Computed values

According to HSE06+rVV10 on r²SCAN+rVV10 geometries, one Pt atom on free-standing monolayer 1T-HfSe2 with one Se vacancy in the upper face (remark: the same calculation in r2SCAN+rVV10 missed its lab check) has an energy at the through-sheet saddle point with respect to an adatom on the defect-free sheet of -0.64 eV.
At the rev-vdW-DF2 on r²SCAN+rVV10 geometries level, one H atom on free-standing monolayer 1H-WS2 with one S vacancy in the upper face (remark: barely checked against measurements) shows a ΔE vs a pristine-sheet adatom (deepest site) of -1.94 eV.
According to rev-vdW-DF2 on r²SCAN+rVV10 geometries, a single sulfur atom on a suspended graphene membrane with one six-membered ring removed and the 6 pore-rim atoms replaced by oxygen (remark: barely checked against measurements) has a ΔE vs a pristine-sheet adatom (deepest site) of -1.12 eV.